Compound  Symmetry  Functional  Electron effective mass [electron masses]
Sr2MgBN3  P4/mmm  HLE17  0.23
monoclinic BaSr₂CdTe₄  P2/m, no. 10  PBEsol  0.12